Calculated properties

Compound & Symmetry & System & Method & Remark & Smallest-magnitude principal value of the ⁶⁹Ga hyperfine tensor [MHz] & Intermediate-magnitude principal value of the ⁶⁹Ga hyperfine tensor [MHz] & Gallium-69 hyperfine parameter along the principal axis of strongest coupling [MHz] \\
\hline
wurtzite gallium nitride & P63mc, No. 186 & point defect K_Ga, charge +1, spin 3/2, about Cs symmetry, nucleus: Ga with 4 N at 1.93 to 1.95 Å, 1.95 Å from the atom with the most spin, mean of 2 alike & HSE06 & a state with opposed spins is lower; the ground state is unsure; the isotropic part lacks core polarization & -29.1 & -30.0 & -30.8 \\